DFT results

At the DFT (r2SCAN) level, Mn4Zn5Ga2 [P2/m] shows a maximum local spin magnetic moment μ_spin within a sphere of 3.71 Bohr magnetons.
According to r²SCAN+rVV10, C14H14N4O4 [P-1] has an occupation n_2p per C atom of 2.6, an occupied C 2p band center relative to the valence band maximum of -4.81 eV, an occupation n_1s per H atom of 0.6, an occupied H 1s band center relative to the valence band maximum of -5.48 eV, an occupation n_2p per O atom of 4.6 and an occupied O 2p band center relative to the valence band maximum of -3.26 eV.